triiron boride (Pnma), (010)-plane biaxial strain: +1% | r2SCAN | electronic density of states near the Fermi level (within about 0.4 eV): 0.486 states/eV per atom | spin polarization near the Fermi level: -40.59 % | max. atomic spin moment ms: 2.775 Bohr magnetons
Ti2NbNi3Cu3Al3 (Imm2), P = 15 GPa | r2SCAN+rVV10 | electronic density of states near the Fermi level (within about 0.4 eV): 0.319 states/eV per atom
LaY3Zn3Ga (R3m), R3m order with 25% unlike pairs | r2SCAN | electronic density of states near the Fermi level (within about 0.4 eV): 0.748 states/eV per atom | total energy with respect to the R3m configuration with 50% unlike-atom pairs: -7.847 meV/atom
MgIn2GaSn2 (Ibam) | LDA (remark: doubtful) | electronic density of states near the Fermi level (within about 0.4 eV): 0.393 states/eV per atom
NbZr3Se6Te2 (P3m1) | rev-vdW-DF2 | electronic density of states near the Fermi level (within about 0.4 eV): 0.601 states/eV per atom
NiFeSb2O8 (Cmmm) | r2SCAN-L | electronic density of states near the Fermi level (within about 0.4 eV): 0.226 states/eV per atom | spin polarization near the Fermi level: -5.52 % | max. atomic spin moment ms: 1.686 Bohr magnetons
Co4SiGe (Pmc21) | r2SCAN | electronic density of states near the Fermi level (within about 0.4 eV): 0.707 states/eV per atom | spin polarization near the Fermi level: -40.12 % | max. atomic spin moment ms: 1.167 Bohr magnetons
HgScAu (Cmcm) | HSE06 | electronic density of states near the Fermi level (within about 0.4 eV): 0.433 states/eV per atom | total-energy difference E − E_P-62m: -23.66 meV/atom
PbAs (C2/m) | vdW-DF-cx | electronic density of states near the Fermi level (within about 0.4 eV): 0.227 states/eV per atom
Sc6NiPt3Cu6 (P-6) | OFR2 | electronic density of states near the Fermi level (within about 0.4 eV): 0.679 states/eV per atom
Pd3Sn7 (Im-3m) | mBEEF | electronic density of states near the Fermi level (within about 0.4 eV): 0.488 states/eV per atom
CdI2-type vanadium(IV) telluride, ferromagnetically ordered | LDA | electronic density of states near the Fermi level (within about 0.4 eV): 0.762 states/eV per atom | max. atomic spin moment ms: 0.000 Bohr magnetons
LaPdSn4 (Cmcm) | PBEsol | electronic density of states near the Fermi level (within about 0.4 eV): 0.492 states/eV per atom
NbMoRu2Co2 (Cm), -1.5% biaxial strain in the (001) plane | PBEsol | electronic density of states near the Fermi level (within about 0.4 eV): 1.037 states/eV per atom | E_strain: 9.592 meV/atom | mean in-plane stress σ∥ (positive = tensile): -7.674 GPa
Zr3TaSe8 (C2/m) | r2SCAN | electronic density of states near the Fermi level (within about 0.4 eV): 0.324 states/eV per atom
NbPt3S4Se4 (P3m1), at 1 GPa | HSE06+D3(BJ) | electronic density of states near the Fermi level (within about 0.4 eV): 0.180 states/eV per atom
Nb4Co3Ni3Cu2 (Pm), (001)-plane biaxial strain: -0.8% | PBEsol | electronic density of states near the Fermi level (within about 0.4 eV): 1.203 states/eV per atom | E_strain: 2.109 meV/atom | mean in-plane stress σ∥ (positive = tensile): -3.436 GPa
Fe5Sn7 (I4mm) | PBEsol | electronic density of states near the Fermi level (within about 0.4 eV): 0.760 states/eV per atom | spin polarization near the Fermi level: -45.77 % | max. atomic spin moment ms: 1.741 Bohr magnetons
Ba2Mg4CoPt (Pm) | HSEsol | electronic density of states near the Fermi level (within about 0.4 eV): 0.473 states/eV per atom | spin polarization near the Fermi level: -0.71 % | max. atomic spin moment ms: 1.925 Bohr magnetons
SbGaNAs (Pmm2) | HSE06 (remark: doubtful) | electronic density of states near the Fermi level (within about 0.4 eV): 0.218 states/eV per atom
Co6NiTa2Sn2 (P3m1) | r2SCAN+rVV10 | electronic density of states near the Fermi level (within about 0.4 eV): 1.021 states/eV per atom
La6BiSe8 (Fm-3m) | MS-PBEl | electronic density of states near the Fermi level (within about 0.4 eV): 0.533 states/eV per atom
TaReTe4 (Amm2) | r2SCAN+rVV10 | electronic density of states near the Fermi level (within about 0.4 eV): 0.628 states/eV per atom | configurational energy (Pmmn ordering taken as zero): 122.5 meV/atom
Fe6Cu3PdIr2 (P4/mmm) | SCAN+rVV10 | electronic density of states near the Fermi level (within about 0.4 eV): 0.772 states/eV per atom | spin polarization near the Fermi level: -25.47 % | max. atomic spin moment ms: 2.985 Bohr magnetons
Hf4Se7Te (P3m1), constrained to the Pt4Se7Te lattice | N12 | electronic density of states near the Fermi level (within about 0.4 eV): 0.220 states/eV per atom
Sc6AsP2Sb3 (C2/m), -1% biaxial strain in the (010) plane | HSE06 | electronic density of states near the Fermi level (within about 0.4 eV): 0.142 states/eV per atom | E_strain: 2.314 meV/atom | mean in-plane stress σ∥ (positive = tensile): -1.701 GPa
CuNiAl12 (R-3), -0.5% [11-20] uniaxial strain | r2SCAN | electronic density of states near the Fermi level (within about 0.4 eV): 0.377 states/eV per atom
μ-Nb7Co6 | r2SCAN+rVV10 | electronic density of states near the Fermi level (within about 0.4 eV): 0.998 states/eV per atom
Mn2Co3Si (P63/mmc), constrained to the Ti2Co3Si lattice | rMS-RPBEl | electronic density of states near the Fermi level (within about 0.4 eV): 0.884 states/eV per atom | spin polarization near the Fermi level: -48.15 % | max. atomic spin moment ms: 3.669 Bohr magnetons
TaNiPt (C2/m), P = 6 GPa | BLYP (remark: doubtful: the average over energy may be far from the value at the Fermi level itself, and can even change the other way) | electronic density of states near the Fermi level (within about 0.4 eV): 0.500 states/eV per atom
ZrTiN2 (C2), -3% biaxial strain in the (010) plane | HSE06 | electronic density of states near the Fermi level (within about 0.4 eV): 0.302 states/eV per atom
SrSnCuSe3 (P21/m) | PBEsol (remark: doubtful: the average over energy may be far from the value at the Fermi level itself, and can even change the other way) | electronic density of states near the Fermi level (within about 0.4 eV): 0.434 states/eV per atom